Computed values

Within RPBE, bulk diffusion of Al in fcc Cu (remark: the same calculation in r2SCAN missed its lab check) is found to have an E_m of the Al–vacancy complex on Cu sites of 0.65 eV.